Q: What does PET-OMat-S (machine-learned potential) give for ZrVCu2Si4 (P4mm, no. 99) (remark: without LO-TO splitting)?
A: The highest-frequency Γ mode without LO–TO splitting is 366 cm-1.

Q: What does HSE give for HgTl2PbBr4 (C2/m, no. 12) (-1% biaxial strain in the (100) plane)?
A: The theoretical Eg is 2.4 eV.

Q: What does PET-MAD-S 1.6+D3(BJ) (machine-learned potential) give for CsKTl2Se4 (I422, no. 97) (I422 order with 100% unlike pairs)?
A: The cell volume per atom is 32 Å^3/atom.

Q: What does r²SCAN give for Bi2Ge2O7 (Fd-3m, no. 227) (+1.2% uniaxial strain along [001])?
A: The strain energy is 1.177 meV per atom and the stress along the uniaxial loading direction (positive for tension) is 2.810 GPa.

Task: estimate the HSE result for Sn3Si5C6Ge2 (P3m1, no. 156) (+1.6% biaxial strain in the (0001) plane, other dimensions held).
Answer: theoretical Eg 0.0 eV

Task: estimate the CHGNet 0.3.0 (machine-learned potential) result for MgCu2TiTe4 (Pmm2, no. 25).
Answer: total energy with respect to the I-42m-ordered phase 21.96 meV per atom

Q: What does DD-r2SCANH give for La3NbO7 (Pnma, no. 62)?
A: The theoretical Eg is 5.0 eV.
Experimentally, La3NbO7 (phase not stated) has a band gap of 3.9 eV (powder).

Task: estimate the HSE result for YLuSi2 (Amm2).
Answer: Debye temperature ΘD from the average sound velocity 404.4 K

Task: estimate the SevenNet-l3i5 (machine-learned potential) result for MgCdZn4O6 (P3m1, no. 156).
Answer: frequency of the lowest Γ-point optical mode (negative values denote imaginary frequencies) 37.14 cm-1

Q: What does r²SCAN give for Ga4N2PAs (P3m1, no. 156) (remark: doubtful: the result may have an error that comes from the set-up or the analysis)?
A: The avg. 1NN shell distance (Ga site) is 2.109 Å.

Q: What does GGA-PBEsol give for Ti2Nb3Co5 (P4/mmm, no. 123) (remark: without LO-TO splitting)?
A: The highest-frequency Γ mode without LO–TO splitting is 293 cm-1.

Q: What does HSE give for BeZnSe2 (Pm)?
A: The calculated density is 4.838 g/cm3 and the mean NN distance is 2.308 Å.

Task: estimate the M06-SX result for C6H11NO2 (Pna2_1, no. 33) (at 4 GPa).
Answer: theoretical minimum direct band gap 6.858 eV

Task: estimate the r²SCAN result for VZnGa (P6_3/mmc, no. 194) (at 3 GPa).
Answer: DOS near EF (about ±0.2 eV) 0.561 states/eV per atom, spin polarisation near the Fermi level 11.51 % and largest local spin magnetic moment μ_spin 1.525 μB

Task: estimate the AM05 result for rhombohedral Ba2BiSbO6 (+1% biaxial strain in the (0001) plane).
Answer: theoretical Eg 1.9 eV

Q: What does BLYP give for Ba3Fe2SnO9 (P-3m1, no. 164)?
A: The net magnetic moment μ is 0.5 Bohr magnetons per atom.